## Ru2SiP (#123)
PET-MAD-S 1.6 (machine-learned potential) results
incompressibility: 249 GPa

## alpha-Li3Sb
DD-RSH-CAM results
calculated bandgap: 1.0 eV
observed: band gap = 1.0 eV (hexagonal, n-type)

## K2ThCu2S4 (#12)
PET-OMat-S (machine-learned potential) results
average volume per atom: 23 Å³ per atom

## Cs4Mg2Pb2As3P (Fmm2), on the lattice of Cs4Mg2Cd2As3P
DFT (r2SCAN) results
minimum optical phonon frequency ω_min at the Γ point (imaginary modes negative): -110.8 cm-1

## Ba2STe (#160)
DFT (r2SCAN) results
average volume per atom: 38 Å³ per atom

## Ba4SrAu2S4O4 (Immm)
DFT (r2SCAN) results
formation energy: -1.7 eV atom⁻¹

## PbHg2ZnTe2S2 (Pmm2)
TASK results
electron effective mass: 0.26 mₑ

## HfMo5 (P4/mmm)
TPSS results
electronic density of states near the Fermi level (within about 0.2 eV): 0.523 states/eV per atom